baddeleyite (ZrO2), Nb_Zr-Sr_Zr, charge -2, spin 1/2, about C1 symmetry, nucleus: Zr with 7 O at 1.99 to 2.31 Å, 3.92 Å from the atom with the most spin | r2SCAN on HSE06 geometries (remark: hardly checked against measurements for such a metal; the isotropic part lacks core polarization; in a test radical the isotropic part was over 25% off the all-electron value) | anisotropic component (A∥ − A_iso)/2 of the ⁹¹Zr hyperfine tensor 0.96 MHz